Simulation summary

second intermediate in the aqueous cleavage of the Ge-Ge bond of Ge(OH)2F-GeH3 (a cluster model of germanium) by water, 3 further explicit waters, in pure water, associative path; at this point: with the bond broken and a new group on the center
functional: ωB97M-V/SMD//B3LYP-D4
charge of the central Ge in Knizia's intrinsic atomic orbital scheme: 1.86 e
q_IAO(leaving Ge): -0.34 e

the fourth transition state in the aqueous cleavage of the Ge-Ge bond of Ge(OGeH3)3-GeH3 (a cluster model of germanium under its native oxide) by F⁻, 3 further explicit waters, etchant at 1 mol/L, associative path; at this point: H transfer
functional: ωB97M-V/SMD//B3LYP-D4
charge of the central Ge in Knizia's intrinsic atomic orbital scheme: 1.71 e
q_IAO(leaving Ge): -0.14 e

second intermediate in the aqueous cleavage of the Ge-H bond of GeH3-H by OH⁻ with N(CH3)4⁺, 3 further explicit waters, etchant at 1 mol/L, its parts already together, associative path; at this point: with the bond broken and a new group on the center
functional: ωB97M-V/SMD//B3LYP-D4
charge of the central Ge in Knizia's intrinsic atomic orbital scheme: 0.81 e
q_IAO(leaving H): -0.53 e
WBI of the newly formed Ge–O bond: 0.76

the third transition state in the aqueous cleavage of the Ge-Ge bond of Ge(OH)3-GeH3 (a cluster model of germanium) by HF2⁻ with NH4⁺, 3 further explicit waters, etchant at 1 mol/L, its parts already together, associative path; at this point: H transfer
functional: ωB97M-V/SMD//B3LYP-D4
charge of the central Ge in Knizia's intrinsic atomic orbital scheme: 1.81 e
q_IAO(leaving Ge): -0.17 e